Simulation summary

Within DFT (r2SCAN), TiCoP in Pnma is found to have an ε_2^inter(0.5 eV) of 37, an ε_2^inter(0.75 eV) of 25, an ε_2^inter(1 eV) of 37, an ε_2^inter(1.25 eV) of 41, an ε_2^inter(1.5 eV) of 35 and an ε_2^inter(2 eV) of 24.
Within r²SCAN+rVV10, Ba2NiAs2 in C2/m is found to have an ε_2^inter(3 eV) of 6.6 and an ε_2^inter(5 eV) of 7.2.
Within DFT (r2SCAN), VIr2Pd in Ama2 is found to have an ε_2^inter(3 eV) of 28 and an ε_2^inter(5 eV) of 8.6.
YTaPt6 in P4/mmm was studied in DFT (r2SCAN), where its ε_2^inter(0.5 eV) equals 8.8, its ε_2^inter(0.75 eV) equals 14, its ε_2^inter(1 eV) equals 19, its ε_2^inter(1.25 eV) equals 30, its ε_2^inter(1.5 eV) equals 31 and its ε_2^inter(2 eV) equals 30.